First-principles data

RPBE run on Pb5S4Se (I4/mmm), (100) surface, 8.3 Å film finished: electron affinity = 3.18 eV
HSEsol run on CdHgTe2 (Pmn21), (100) surface plane, 6.9 Å thick finished: electron affinity = 3.70 eV
HSE06@PBE run on MgS (P63mc), (10-10) surface plane, 3.5 Å thick finished: electron affinity = 3.37 eV
rev-vdW-DF2 run on zincblende BP, (110) surface plane, 6.4 Å thick finished: electron affinity = 5.30 eV